crystal  system  functional  remark  electronic reaction energy [eV]  reaction free energy with each gas at 1 bar (200 °C) [eV]  reaction free energy with each gas at 1 bar (300 °C) [eV]  reaction free energy with each gas at 1 bar (400 °C) [eV]
reaction 5 Al(C2H5)3(g) + 2 Ni(CH2CHCH2)2(g) → Ni2Al3(s) + 2 Al(CH2CHCH2)(C2H5)2(g) + 11 C2H4(g) + 3 C2H2(g) + 15/2 H2(g)  -  optB88-vdW//rev-vdW-DF2  this method missed its lab check, putting depositions too far uphill  11.87  -0.44  -2.57  -4.70
reaction Ru(Me-amd)2(CO)2(g) + 1/8 chd(g) → Ru(s) + 2 CH3NC(CH3)NCH2(g) + 2 CO(g) + 3/4 CH4(g)  Me-amd: N,N'-dimethylacetamidinate, chd: 1,3-cyclohexadiene  rev-vdW-DF2  this method missed its lab check, putting depositions too far uphill  3.82  0.91  0.37  -0.16